First-principles data

DFT (r2SCAN) gives an O atom (bonded to 1 In, 1 Ga and 2 Zn; 3.75 Å from the defect) at interstitial H (charge +1; as a hydroxyl; nearest metals Zn at 2.5 Å, Zn at 2.5 Å, In at 2.7 Å, Zn at 2.7 Å and In at 3.0 Å) in amorphous multicomponent oxide with In, Ga and Zn cations in a mole ratio of 2:1:3 (remark: not checked against measurements; a learned potential made the glass; without the cell's charged background, about 0.2 eV higher per unit of positive charge; with the core hole its sign may differ) an initial-state O 1s binding-energy shift (relative to its element's mean in the defect-free film) of 0.04 eV and an initial-state O 1s binding-energy shift (relative to the same atom without the defect) of 0.07 eV. DFT (r2SCAN) predicts that an O atom (bonded to 1 In, 1 Ga and 1 Zn; 2.59 Å from the defect) at an O vacancy holding one H (charge +1; as H on metal; the missing O was bonded to 2 In and 2 Ga; nearest metals Ga at 1.9 Å, In at 2.2 Å, Ga at 2.6 Å, In at 2.8 Å and In at 3.5 Å) in amorphous InGaZnO4 (cooled at 270 K/ps) (remark: not checked against measurements; a learned potential made the glass; without the cell's charged background, about 0.2 eV higher per unit of positive charge; with the core hole its sign may differ) has an initial-state O 1s binding-energy shift (relative to its element's mean in the defect-free film) of -0.08 eV and an initial-state O 1s binding-energy shift (relative to the same atom without the defect) of 0.19 eV. DFT (r2SCAN) gives an O atom (bonded to 2 In and 2 Zn; 3.86 Å from the defect) at an O vacancy holding two H (charge +2; as one H on metal and a hydroxyl; the missing O was bonded to 1 In and 3 Zn; nearest metals Zn at 2.0 Å, Zn at 2.3 Å, Zn at 2.4 Å, In at 2.4 Å and Zn at 3.2 Å) in amorphous In-Zn oxide (In:Zn = 1:3) (remark: not checked against measurements; a learned potential made the glass; without the cell's charged background, about 0.2 eV higher per unit of positive charge; with the core hole its sign may differ) an initial-state O 1s binding-energy shift (relative to its element's mean in the defect-free film) of -0.11 eV and an initial-state O 1s binding-energy shift (relative to the same atom without the defect) of 0.11 eV. DFT (r2SCAN) predicts that an O atom (bonded to 4 Zn; 3.05 Å from the defect) at interstitial H (charge -1; as H on metal; nearest metals Zn at 1.6 Å, Zn at 1.7 Å, Zn at 2.7 Å, Zn at 2.8 Å and In at 2.8 Å) in a-In-Zn-O (cation ratio In:Zn = 1:5) (remark: not checked against measurements; a learned potential made the glass; usually not the lowest form at this charge; without the cell's charged background, about 0.2 eV higher per unit of positive charge; with the core hole its sign may differ) has an initial-state O 1s binding-energy shift (relative to its element's mean in the defect-free film) of -0.17 eV and an initial-state O 1s binding-energy shift (relative to the same atom without the defect) of -0.01 eV. DFT (r2SCAN) predicts that an O atom (bonded to 1 In and 3 Zn; 3.73 Å from the defect) at interstitial H (charge +1; as a hydroxyl; nearest metals Zn at 2.3 Å, Zn at 2.5 Å, Ga at 2.5 Å, In at 2.9 Å and Ga at 3.0 Å) in amorphous multicomponent oxide with In, Ga and Zn cations in a mole ratio of 1:1:2 (remark: not checked against measurements; a learned potential made the glass; without the cell's charged background, about 0.2 eV higher per unit of positive charge; with the core hole its sign may differ) has an initial-state O 1s binding-energy shift (relative to its element's mean in the defect-free film) of -0.01 eV and an initial-state O 1s binding-energy shift (relative to the same atom without the defect) of -0.10 eV. DFT (r2SCAN) gives an O atom (bonded to 1 In, 1 Ga and 1 Zn; 2.77 Å from the defect) at interstitial H (charge -1; as a hydroxyl; nearest metals Zn at 2.3 Å, In at 2.6 Å, Ga at 2.7 Å, In at 2.8 Å and Ga at 2.8 Å) in amorphous In-Ga-Zn oxide (In:Ga:Zn = 1:1:4) (remark: not checked against measurements; a learned potential made the glass; it may ionize in a larger cell; metals trap two of the electrons, and in HSE06 such forms are almost never as stable as charge +1; without the cell's charged background, about 0.2 eV higher per unit of positive charge; with the core hole its sign may differ) an initial-state O 1s binding-energy shift (relative to its element's mean in the defect-free film) of -0.32 eV and an initial-state O 1s binding-energy shift (relative to the same atom without the defect) of 0.00 eV. DFT (r2SCAN) gives an O atom (neighbours Ga at 1.83 Å (which has 4 O), Ga at 1.86 Å (5 O), Zn at 2.11 Å (5 O); 3.39 Å from the defect) at an O vacancy (charge 0; the missing O was bonded to 2 In and 2 Zn; nearest metals In at 2.0 Å, In at 2.2 Å, Zn at 2.6 Å, Zn at 3.1 Å and In at 3.7 Å) in amorphous In-Ga-Zn oxide (In:Ga:Zn = 2:1:2) (remark: not checked against measurements; a learned potential made the glass; it may ionize in a larger cell; with the core hole its sign may differ) an initial-state O 1s binding-energy shift (relative to its element's mean in the defect-free film) of -0.40 eV and an initial-state O 1s binding-energy shift (relative to the same atom without the defect) of -0.41 eV. DFT (r2SCAN) predicts that an O atom (neighbours Ga at 1.89 Å (which has 4 O), Zn at 2.06 Å (6 O), Ga at 2.12 Å (5 O), In at 2.14 Å (5 O)) in amorphous multicomponent oxide with In, Ga and Zn cations in a mole ratio of 3:1:2 (undefected host, quenched structure no. 6) (remark: not checked against measurements; a learned potential made the glass) has an initial-state O 1s binding-energy shift (relative to its element's mean in the defect-free film) of -0.14 eV. DFT (r2SCAN) gives an O atom (bonded to 1 Ga and 3 Zn; 2.63 Å from the defect) at an O vacancy (charge 0; the missing O was bonded to 1 Ga and 3 Zn; nearest metals Zn at 2.1 Å, Zn at 2.1 Å, Zn at 2.5 Å, Ga at 2.6 Å and Ga at 3.1 Å) in amorphous multicomponent oxide with In, Ga and Zn cations in a mole ratio of 1:3:6 (remark: not checked against measurements; a learned potential made the glass; with the core hole its sign may differ) an initial-state O 1s binding-energy shift (relative to its element's mean in the defect-free film) of 0.33 eV and an initial-state O 1s binding-energy shift (relative to the same atom without the defect) of 0.04 eV. DFT (r2SCAN) predicts that an O atom (bonded to 3 Ga; 3.36 Å from the defect) at interstitial H (charge +1; as a hydroxyl; nearest metals Ga at 2.3 Å, Ga at 2.4 Å, Zn at 2.4 Å, Ga at 2.7 Å and Ga at 2.8 Å) in a-Ga-Zn-O (cation ratio Ga:Zn = 5:1) (remark: not checked against measurements; a learned potential made the glass; without the cell's charged background, about 0.2 eV higher per unit of positive charge; with the core hole its sign may differ) has an initial-state O 1s binding-energy shift (relative to its element's mean in the defect-free film) of 0.07 eV and an initial-state O 1s binding-energy shift (relative to the same atom without the defect) of -0.14 eV. DFT (r2SCAN) gives an O atom (bonded to 2 In, 1 Ga and 1 Zn; 3.80 Å from the defect) at interstitial H (charge -1; as a hydroxyl; nearest metals Zn at 2.6 Å, In at 2.7 Å, In at 2.8 Å, In at 3.0 Å and Ga at 3.2 Å) in amorphous multicomponent oxide with In, Ga and Zn cations in a mole ratio of 2:2:1 (remark: not checked against measurements; a learned potential made the glass; metals trap two of the electrons, and in HSE06 such forms are almost never as stable as charge +1; includes a lasting rearrangement of the glass; without the cell's charged background, about 0.2 eV higher per unit of positive charge; with the core hole its sign may differ) an initial-state O 1s binding-energy shift (relative to its element's mean in the defect-free film) of -0.43 eV and an initial-state O 1s binding-energy shift (relative to the same atom without the defect) of -0.37 eV. DFT (r2SCAN) predicts that an O atom (bonded to 2 Ga and 2 Zn; 2.96 Å from the defect) at an O vacancy holding one H (charge +1; as H on metal; the missing O was bonded to 2 Ga and 2 Zn; nearest metals Ga at 1.7 Å, Zn at 2.5 Å, Zn at 2.7 Å, Zn at 3.4 Å and Ga at 3.6 Å) in a-Ga-Zn-O (cation ratio Ga:Zn = 1:2) (remark: not checked against measurements; a learned potential made the glass; includes a lasting rearrangement of the glass; without the cell's charged background, about 0.2 eV higher per unit of positive charge; with the core hole its sign may differ) has an initial-state O 1s binding-energy shift (relative to its element's mean in the defect-free film) of 0.75 eV and an initial-state O 1s binding-energy shift (relative to the same atom without the defect) of -0.12 eV. DFT (r2SCAN) predicts that an O atom (bonded to 3 In and 1 Zn; 3.53 Å from the defect) at an O vacancy (charge +2; the missing O was bonded to 2 In and 1 Zn; nearest metals Zn at 2.2 Å, In at 2.3 Å, In at 2.7 Å, Zn at 3.2 Å and In at 3.3 Å) in amorphous multicomponent oxide with In, Ga and Zn cations in a mole ratio of 5:1:3 (remark: not checked against measurements; a learned potential made the glass; without the cell's charged background, about 0.2 eV higher per unit of positive charge; with the core hole its sign may differ) has an initial-state O 1s binding-energy shift (relative to its element's mean in the defect-free film) of -0.07 eV and an initial-state O 1s binding-energy shift (relative to the same atom without the defect) of -0.17 eV. DFT (r2SCAN) gives an O atom (bonded to 2 In and 2 Zn; 3.77 Å from the defect) at interstitial H (charge -1; as a hydroxyl; nearest metals In at 2.5 Å, In at 2.6 Å, Zn at 2.6 Å, Zn at 2.7 Å and In at 2.9 Å) in amorphous In-Ga-Zn oxide (In:Ga:Zn = 5:1:6) (remark: not checked against measurements; a learned potential made the glass; it may ionize in a larger cell; metals trap two of the electrons, and in HSE06 such forms are almost never as stable as charge +1; includes a lasting rearrangement of the glass; without the cell's charged background, about 0.2 eV higher per unit of positive charge; with the core hole its sign may differ) an initial-state O 1s binding-energy shift (relative to its element's mean in the defect-free film) of -0.38 eV and an initial-state O 1s binding-energy shift (relative to the same atom without the defect) of -0.13 eV. DFT (r2SCAN) predicts that an O atom (bonded to 2 In, 1 Ga and 1 Zn; 3.25 Å from the defect) at interstitial H (charge -1; as a hydroxyl; nearest metals Ga at 2.5 Å, Ga at 2.6 Å, Ga at 2.6 Å, In at 2.7 Å and Ga at 3.4 Å) in amorphous In-Ga-Zn oxide (In:Ga:Zn = 1:2:1) (remark: not checked against measurements; a learned potential made the glass; metals trap two of the electrons, and in HSE06 such forms are almost never as stable as charge +1; includes a lasting rearrangement of the glass; without the cell's charged background, about 0.2 eV higher per unit of positive charge; with the core hole its sign may differ) has an initial-state O 1s binding-energy shift (relative to its element's mean in the defect-free film) of 0.25 eV and an initial-state O 1s binding-energy shift (relative to the same atom without the defect) of 0.00 eV. DFT (r2SCAN) predicts that an O atom (bonded to 4 In; to 3 In without the defect; 2.83 Å from the defect) at an O vacancy holding two H (charge 0; as two H on metals; the missing O was bonded to 4 In; nearest metals In at 2.0 Å, In at 2.1 Å, In at 2.9 Å, In at 3.2 Å and In at 3.6 Å) in non-crystalline In2O3 (remark: not checked against measurements; a learned potential made the glass; the structure isn't a minimum in HSE06; with the core hole its sign may differ) has an initial-state O 1s binding-energy shift (relative to its element's mean in the defect-free film) of 0.22 eV and an initial-state O 1s binding-energy shift (relative to the same atom without the defect) of 0.28 eV.